First-principles data

| Formula | Case | Method | Remark | Nuclear quadrupole coupling constant C_Q of ¹⁷O [MHz] | Asymmetry η_Q of the quadrupole coupling tensor |
|---|---|---|---|---|---|
| low-density amorphous InGaZnO₄ (5.53 g/cm³) | O atom (bonded to 2 In and 2 Zn; 3.81 Å from the defect) at an O vacancy (charge +2; the missing O was bonded to 2 Ga and 1 Zn; nearest metals Ga at 1.8 Å, Zn at 2.0 Å, Ga at 2.1 Å, Ga at 3.3 Å and Ga at 3.7 Å) | DFT (r2SCAN) | such values missed their lab check; a learned potential made the glass | -1.74 | 0.86 |